Simulation summary

| compound | space group | theory | remark | mixing enthalpy with respect to Cm NiAg₂Cu₄ and Cm NiAg₂Ir₄ [meV atom⁻¹] |
|---|---|---|---|---|
| NiAg₂Cu₂Ir₂ | Cm, monoclinic | BLYP | doubtful: it includes the strain energy of another functional's geometry | 64.02 |